First-principles data

Task: estimate the r2SCAN+rVV10 result for I-4 InPS4(100) on P-4m2 InGaAs2(001) [zincblende (100)].
Answer: work of separation 0.33 J/m², shortest distance across 2.55 Å and interface dipole 0.39 eV

Q: What does r2SCAN+rVV10 give for P4/mbm Hf3Ge2(100) on Cmc21 Mg2PN3(100) (remark: this method failed a lab check: work of separation)?
A: The work of separation is 2.18 J/m².